Simulation summary

Co(0001) clean surface, reaction Br* + H* → HBr (ligand's removal by adsorbed hydrogen; following HBr → Br* + H*), 0.84 nm² cell / r²SCAN+rVV10 / d(H–Br) at the TS (bond formed): 1.45 Å / TS bond length r(H–Co), shortest of 3 bonds broken in the reaction: 2.75 Å / length of the longest of 3 scissile H–Co bonds in the TS geometry: 3.94 Å / TS bond length r(Br–Co), shortest of 3 bonds broken in the reaction: 2.75 Å / length of the longest of 3 scissile Br–Co bonds in the TS geometry: 4.01 Å / lower limit of the transition-state imaginary frequency: 145 1/cm